Computed values

[DFT (r2SCAN)] orthorhombic La4InSnN (lanthanum indium tin nitride) in Cmcm: field gradient Vzz (In) = -0.25 ×10²¹ V/m², field gradient's asymmetry (In) = 0.48, quadrupole coupling size (In) = 4.59 MHz, highest NQR line (In) = 0.751 MHz, field gradient Vzz (Sn) = -6.98 ×10²¹ V/m², field gradient's asymmetry (Sn) = 0.32